Calculated properties

Crystal; Space group; System; Functional; Remark; Result
gaseous AsCl2; -; name: arsenic dichloride; binary-encounter-Bethe (BEB) theory on Hartree-Fock orbitals with an ωB97M-V threshold; not checked against measurements; "maximum total EI cross section 9.83 Å²; electron impact energy at maximum σ_ion 66 eV"
polar orthorhombic (space group No. 29) Hf0.5Zr0.5O2 co-substituted with Y (12.5% of cation sites) and Ti (6.25% of cation sites) plus compensating O-site vacancies (3.12% of O sites); -; σ = 0, Hf13Zr13Y4Ti2O62 SQS (one configuration), monodomain, direction 1 = longest axis, direction 3 = +P defined from the fluorite structure; r²SCAN+rVV10; not checked against measurements; "C44 73 GPa; C55 66 GPa; C66 85 GPa"
a-Al2O3 with OH coverage of 7.2 nm⁻²; -; "surface O atom (bonded to 2 Al, and to Ti of the adsorbate; 1.7 Å below the adsorbate-free surface's top heavy atom) beside intact adsorbed TiI4, adsorbed at a surface density of 0.90 × 10¹⁴ per cm²"; r²SCAN on r²SCAN+rVV10 geometries; "one small patch, and a learned potential made the glass; the surface is metastable, as it has a lower form; partly dissociated, with a bond stretched by over 18%; a bond of the surface opens"; "ground-state Bader charge of O -1.50 e; final-state partial charge on O from Bader analysis, including the charge of the core hole -0.90 e"
RuAl; Pm-3m; Mo migration by the vacancy mechanism, on Al's site, paired with a vacancy of Al; r2SCAN; "not checked against measurements; the vacancy wasn't relaxed in its final electronic state"; binding energy of the solute–vacancy pair (positive values mean binding) 0.01 eV
Al-doped 4H-SiC (P6₃mc, 1.0×10²¹ cm⁻³, 2.08% of C sites substituted); -; neutral dopants periodically arranged on hexagonal sites (4 Si neighbors, symmetry 3m), undoped lattice constants from r2SCAN, SOC omitted; HSE06 on r²SCAN geometries; "not checked against measurements; another form is close in energy, and other methods may prefer it"; "CBM energy of the doped crystal relative to the pristine CBM, after alignment at the host cores -0.009 eV; spectral weight retained by the conduction band edge 96 %; Al contribution to the conduction band minimum 1.9 %; CB edge exchange splitting (minority spin minus majority spin) 0.012 eV"
an isolated pair of neutral Li and Te atoms; -; lowest electronic state found, head-on collision, by centre-of-mass energy; scalar-relativistic Hartree-Fock; not checked against measurements; "internuclear separation at closest approach for E = 1 eV 1.821 Å; internuclear separation at closest approach for E = 3 eV 1.657 Å; internuclear separation at closest approach for E = 10 eV 1.370 Å; internuclear separation at closest approach for E = 30 eV 1.061 Å; internuclear separation at closest approach for E = 100 eV 0.771 Å; internuclear separation at closest approach for E = 300 eV 0.545 Å"
tricarbonyl(2,3-dimethylbutadiene)ruthenium adsorbed on Si(100)-(2×1), with one Cl on each dimer atom; -; adsorbed as the whole molecule, 0.85 per square nanometre; ωB97M-V//r²SCAN+rVV10; not checked against measurements; adsorption energy (negative if bound) -0.58 eV
subsurface N interstitial at the Si-terminated (112) surface of tetragonal WSi2; -; energetically most favourable site up to 2.15 Å into the slab, at 1.2 N atoms per square nanometre; rev-vdW-DF2; -; "ν_min(N) (lowest of 3 modes, fixed host) 373 cm^-1; frequency ν of the second stiffest of the three localized N modes with the host held fixed 426 cm^-1; wavenumber ν̃ of the highest of three localised nitrogen vibrations in a static lattice 663 cm^-1"
In3AlAs4; P-43m; iron substitutional on indium (FeIn), ordered phase of the alloy; DD-RSH-CAM; this method missed its lab check; "most positive stable charge 0.00 e; lower limit of the stable charge states -1 e"
reaction 1/2 Co2(CO)8(g) → Co(s) + 4 CO(g); -; -; optB88-vdW//rev-vdW-DF2; this method missed its lab check, putting depositions too far uphill; "electronic energy change of the reaction, ΔE 3.13 eV; thermodynamic driving force as ΔG of reaction at 200 °C, each gas at 1 bar 0.47 eV; thermodynamic driving force as ΔG of reaction at 300 °C, each gas at 1 bar -0.04 eV; thermodynamic driving force as ΔG of reaction at 400 °C, each gas at 1 bar -0.53 eV"
gas-phase ion-pair formation e⁻ + BHMe2 → BHMe⁺ + CH3⁻ + e⁻; -; -; r²SCAN-D4//ωB97X-D3(BJ); not checked against measurements; thermodynamic threshold (T = 0 K) 11.40 eV
single Ru adatom on the Ta(110) surface whose outermost layer is one-quarter Ti; -; -; PBEsol; the added element's arrangement is assumed; "shortest distance to an Ta atom at the transition state of the lowest-barrier hop 2.36 Å; height above the topmost atom of the clean surface at the saddle point of the lowest-barrier hop 1.76 Å; q_Bader at the saddle point of the easiest hop -0.88 e; size of the adatom's Hirshfeld spin moment at the activated state of the easiest hop 0.00 Bohr magnetons"
gas-phase dissociative electron attachment e⁻ + SiH3(OPh) → SiH3⁻ + OPh; -; -; ωB97M-V//ωB97X-D3(BJ); not checked against measurements; thermodynamic threshold (T = 0 K) 2.51 eV
amorphous In-Ga-Zn oxide (In:Ga:Zn = 2:1:1); -; Ga atom (bonded to 4 O at 1.83 to 1.87 Å), defect-free, quenched sample 1; HSE06 on r²SCAN geometries; "such values missed their lab check; a learned potential made the glass"; ⁷¹Ga QCC (C_Q) 14.8 MHz
carbon; Fd-3m; substitutional chromium (CrC), charge q = 0, 2S = 2; r2SCAN; -; isotropic on-site force constant of Cr 38.4 eV/Å²
bare amorphous HfO2; -; etch step F2(g) → 2 F (together on 1 Hf) (F2 breaking its F-F bond), 1.19 nm² cell; r²SCAN+rVV10; one patch of a glass that a learned potential made; zero-point energy correction to the reaction energy, from separated reactants to product 0.08 eV
aluminum nitride; -; nitrogen vacancy (VN), lowest-energy configuration for each charge state; r2SCAN; not checked against measurements; "V_rel (q = 0) -0.2 Å3; rate of change of formation energy with (001) in-plane biaxial tensile strain at charge 0 23 meV/%; dE_f/dε for uniaxial stress ∥ [100] (ε > 0 in tension, q = 0, min. over orientations) -10 meV/%; strain derivative of the defect formation energy for uniaxial stress along [100] (tensile strain positive), charge state 0, maximum over defect orientations 44 meV/%"
gaseous Ga(EtCp)3; -; -; PBE0-D3(BJ); -; "electric dipole moment 0.31 D; highest occupied molecular orbital eigenvalue, ε_HOMO -5.98 eV; theoretical ΔE_HOMO-LUMO 5.28 eV; zero-point vibrational energy 1100.0 kJ mol⁻¹; standard entropy S° at 298 K 674 J/(mol K); wavenumber of the strongest IR-active mode in the harmonic approximation 849 cm^-1"
aqueous cleavage of the Si-O bond of Si(CH2SiH3)(OH)2-OSiH3 (a cluster model of a low-k film or a silane's monolayer) by OH⁻; -; 1 M etchant, 3 more waters treated explicitly, associative channel; ωB97M-V/SMD//B3LYP-D4; "this method missed its lab check; the change with temperature is unreliable"; "Gibbs free energy of activation ΔG‡ at 80 °C for the greatest climb from the reactants or any previously reached minimum 65.8 kJ mol⁻¹; log₁₀(k_TST/s⁻¹) per bond (80 °C, [etchant] = 1 M) 3.1"
unsupported (101) nanosheet comprising 5 cationic layers of t-ZrO2 (P42/nmc); -; Miller indices based on a 3.6 × 3.6 × 5.2 Å unit cell, replacement of 3 O with 2 N, 1 such per 45 Å² cell on each surface; r²SCAN+rVV10; "not checked against measurements; it may have no barrier to the lower form; only metastable"; "mean Bader charge of the cations in cation layer 1 from the higher-vacuum-level face 2.57 e; mean Bader charge of the cations in cation layer 2 from the higher-vacuum-level face 2.65 e; mean Bader charge of the cations in cation layer 3 from the higher-vacuum-level face 2.68 e; mean Bader charge of the cations in cation layer 4 from the higher-vacuum-level face 2.63 e; mean Bader charge of the cations in cation layer 5 from the higher-vacuum-level face 2.59 e"
Si0.5Ge0.5(100), with OH on each dimer's Si and H on its Ge, on alternate sides of the row; -; reaction O-H* + SiMe3(NMe2) → O-SiMe3* + HNMe2 (SiMe3(NMe2) = (dimethylamino)trimethylsilane), A = 1.22 nm² per cell; HSE06-D3(BJ)//r²SCAN+rVV10; "not checked against measurements; one random arrangement of the alloy"; "energy of the adsorbed products relative to the separated reactants -1.45 eV; ΔE_r for non-interacting reactants going to non-interacting products -1.10 eV; desorption energy of the gaseous by-product 0.35 eV"
gas-phase dissociation GeMe3(SiMe3) → GeMe3 + SiMe3; -; -; ωB97M-V//ωB97X-D3(BJ); not checked against measurements; BDE at 0 K 3.28 eV
the gas-phase dissociative ionization e⁻ + BMe(NMe3) → B(NMe3) + CH3⁺ + 2 e⁻; -; -; PBE0-D3(BJ)//ωB97X-D3(BJ); not checked against measurements; thermodynamic threshold (T = 0 K) 13.46 eV
half-Heusler MgNiBi; -; -; PBEsol; not checked against measurements; ρλ at constant λ 11.3 ×10⁻¹⁶ Ω m²
TaSi2; P6222; Mo on Ta's site; r2SCAN; -; "Bader charge on Mo 0.27 e; Mo site moment, m(Mo) 0.0 Bohr magnetons; V_rel -3.1 Å3; minimum Mo-Si distance 2.58 Å; minimum Mo-Ta distance 3.26 Å"
gaseous ZnEt(tBu); -; name: (tert-butyl)(ethyl)zinc; ωB97X-D3(BJ); -; "charge on the Zn atom from Hirshfeld population analysis (HPA) 0.48 e; net Hirshfeld charge on the Et ligand -0.24 e; q_Hirshfeld(tBu) -0.24 e"
free-standing Hf0.5Zr0.5O2 slab (parent phase: polar orthorhombic Pca21, orientation: (001), cation layers: 2); -; polar axis along c, alternating Hf and Zr planes, 1 OH⁻ adsorbed on the positive surface and 1 H⁺ on the negative surface per 26 Å² cell; r²SCAN+rVV10; "not checked against measurements; it may have no barrier to the lower form; sensitive to the arrangement of H; only metastable; the k-mesh can miss a band edge"; "ionization potential (IP) on the positive-polarization side 6.76 eV; ionization energy of the negative polar surface 6.37 eV; electron affinity (EA) on the face with positive polarisation charge 2.69 eV; E_vac − E_CBM at the negative polar face 2.30 eV; theoretical energy gap (counting any surface states) 4.07 eV"
gaseous GaF(NH2); -; name: amidofluorogallium; binary-encounter-Bethe (BEB) theory on Hartree-Fock orbitals with an ωB97M-V threshold; not checked against measurements; "total electron-impact ionization cross section at 10 eV 0.0724 Å²; total electron-impact ionization cross section at 12 eV 0.303 Å²; total electron-impact ionization cross section at 15 eV 0.792 Å²; total electron-impact ionization cross section at 20 eV 1.89 Å²; total electron-impact ionization cross section at 30 eV 3.70 Å²; total electron-impact ionization cross section at 50 eV 5.44 Å²"
amorphous InGaZnO4 generated with a cooling rate of 3 K/ps; -; "O atom (bonded to 2 Ga and 2 Zn; 3.37 Å from the defect) at interstitial H (charge -1; as a hydroxyl; nearest metals Ga at 2.2 Å, In at 2.5 Å, Zn at 2.6 Å, Ga at 2.7 Å and Ga at 2.8 Å)"; r2SCAN; "such values missed their lab check; a learned potential made the glass; it may ionize in a larger cell; metals trap two of the electrons, and in HSE06 such forms are almost never as stable as charge +1; includes a lasting rearrangement of the glass"; "¹⁷O quadrupolar coupling constant C_Q 4.39 MHz; quadrupolar asymmetry parameter η_Q 0.38"
one P atom filling a single Si vacancy 3.3 Å beneath the Ni/Si-terminated (010) facet of NiSi; -; c > a > b cell setting; RPBE on rescaled rev-vdW-DF2 geometries; the same calculation in rev-vdW-DF2 missed its lab check on pure metals; "substitutional incorporation energy (P source: gaseous PH3 minus 3/2 H2, Si sink: crystalline Si) 0.33 eV; segregation energy relative to the equivalent site 5.0 Å below the surface (negative if this site is favored) 0.03 eV"
gaseous Ru(PhEt); -; name: (ethylbenzene)ruthenium; B2GP-PLYP-D3(BJ)//ωB97X-D3(BJ); not checked against measurements; "vertical ionisation energy (VIE) 6.23 eV; AIE 6.16 eV; vertical electron affinity EA_v 0.44 eV; EA_adiab 0.49 eV; vertical detachment energy (VDE) of the anion 0.45 eV"
In-Ga-Zn oxide (amorphous, 3:2:1 metal atomic ratio); -; "Zn atom (bonded to 5 O; 3.52 Å from the defect) at an O vacancy (charge +2; the missing O was bonded to 3 In and 1 Ga; nearest metals Ga at 2.1 Å, In at 2.3 Å, In at 2.4 Å, In at 2.8 Å and Zn at 2.9 Å)"; r2SCAN; "not checked against measurements; a learned potential made the glass; includes a lasting rearrangement of the glass; without the cell's charged background, about 0.2 eV higher per unit of positive charge; with the core hole its sign may differ"; "initial-state ΔBE(Zn 1s) vs. the Zn mean in the defect-free film -0.38 eV; initial-state chemical shift of the Zn 1s XPS binding energy from the same atom's defect-free value -0.42 eV"